Simulation summary

Formula, Symmetry, System, Functional, Remark, Formation enthalpy [eV]
Yb2MnS4, Fd-3m, "neutral Yb-on-Mn antisite, 28-atom cell, from the pure elements", LDA, doubtful: it includes the strain energy of another functional's geometry, -3.21
Al₅Ga₃P₈, Amm2, "neutral phosphorus self-interstitial, 32-atom cell, μ_i = μ_i(pure element)", PBEsol, -, 3.18
NiPdCo₂, P6̄m2, "neutral interstitial carbon atom, 36-atom cell, μ_i = μ_i(pure element)", PBEsol, -, 0.37
Al₃NiPt, P3m1, "neutral aluminum vacancy (site 1 of 9), 45-atom cell, μ_i = μ_i(pure element)", r2SCAN, -, 3.46
In3Ga4AlN8, Pm, "neutral In interstitial, 32-atom cell, from the pure elements", MS2, doubtful: it includes the strain energy of another functional's geometry, 5.98
RbNaO, P4/nmm, "neutral Rb vacancy, 24-atom cell, from the pure elements", r2SCAN, -, 1.95
Bi₃Sn₃Cu₅Au, P3m1, "neutral tin on the copper site (site 5 of 5), 36-atom cell, μ_i = μ_i(pure element)", vdW-DF-C09, doubtful: it includes the strain energy of another functional's geometry, 0.58
Zr2WMo3, R-3m, "neutral W-on-Mo antisite, 24-atom cell, from the pure elements", r2SCAN, -, 0.01
BaZnO₂ (barium zinc oxide), Cmcm, "neutral oxygen self-interstitial, 32-atom cell, μ_i = μ_i(pure element)", PBEsol, -, 0.43
MoTa₂N₃, Pmc2₁, "neutral nitrogen vacancy (next to 4 Mo and 1 Ta), 24-atom cell, μ_i = μ_i(pure element)", PET-OMAD-S (machine-learned potential), -, 1.11
Al₄NAs₃, C2, "neutral aluminum vacancy (next to 4 As), 48-atom cell, μ_i = μ_i(pure element)", HSE06, doubtful: it includes the strain energy of another functional's geometry, 2.98
GaCrMgS₄, Imma, "neutral magnesium vacancy, 28-atom cell, μ_i = μ_i(pure element)", r2SCAN+rVV10, -, 5.19